Simulation summary

At the DFT-HSE06 level, the point defect Srᵢ[0] in intermetallic SrCu [Pnma] (32-atom cell) shows a DOS within ~0.4 eV of E_F of 0.491 states/eV per atom.

At the DFT-HSE06 level, intermetallic Ba₂Ca₄AlPb [P-1] (remark: doubtful: it includes the strain energy of another functional's geometry) shows an E_f of -0.29 eV per atom.

At the r2SCAN+rVV10 level, intermetallic Ta₂RuCo₅ [Cmmm] shows a DOS within ~0.4 eV of E_F of 0.908 states/eV per atom.

According to PBEsol+DMFT, the (010) surface of Mn2GeO4 [Pbam] (9.3 Å film) (remark: not the ground state) has a largest persistent d-electron local moment in the paramagnet of 4.836 μ_B and a largest equal-time local magnetic moment of any d shell of 4.852 μ_B.